DFT results

WTaZnO6 (#65) by r²SCAN => bulk modulus 228 GPa
CoNiKSe2 (#21) by r2SCAN+rVV10 => crystal density 5.15 g/cm^3, E_compound − E_competing phases 26 meV atom⁻¹, cohesion energy 3.87 eV/atom, total DOS at the Fermi energy 0.15 per eV per atom
Zr4Hf5C (#194), spin-paired calculation by r²SCAN => formation enthalpy -0.17 eV/atom
CaO2 (#205) by DD-r2SCANH => DD-r2SCANH minimum direct gap minus fundamental gap 0.00 eV
VMn2F6 (#162) by GGA-PBE => largest atom-resolved magnetic moment 4.17 μB, net magnetization 0.71 T, min(E_non-FM) − EFM -37 meV per magnetic atom
C2O2N2S2 (#15) by r2SCAN+D4 => cell volume per atom 14.1 A^3/atom
Ni3SrO6 (#8) by r2SCAN+rVV10 => cell volume per atom 11.9 A^3/atom
TlCu2PdO4 (I4/mmm) by HSE06+D3 => computed band gap 1.32 eV
enargite-type Cu3PS4, gap: HSE06, wavelength: 589, thickness: 500 by r2SCAN with independent particles and HSE06's gap, where absorption reaches 1 per μm (remark: by direct transitions alone, 0.17 eV above the indirect gap) => absorption onset (α = 1 μm⁻¹) 2.41 eV
MoAlLa2O6 (#148) by r²SCAN => net magnetization 0.00 Bohr magnetons per atom
HgMo2Ti4Sb (#47) by r²SCAN => net magnetization 0.00 Bohr magnetons per atom
LuAgNaF5 (#20) by r²SCAN => formation enthalpy -3.21 eV/atom
Sb2C6AsF9 (#1) by r2SCAN+rVV10 => net magnetization 0.00 Bohr magnetons per atom
RhTaB (#63) by r²SCAN => crystal density 13.38 g/cm^3, cohesion energy 7.20 eV/atom, total DOS at the Fermi energy 0.624 per eV per atom
NbTa2Br6Cl (#139) by r2SCAN+rVV10 => formation enthalpy -1.06 eV/atom
ZrMn2Fe4Al6 (Immm) by r²SCAN => net magnetization 0.99 Bohr magnetons per atom